Simulation summary

rMGGAC predicts that rhombohedral Cs3Ag3As2 [R-3m] has a CBM effective mass of 0.43 m0.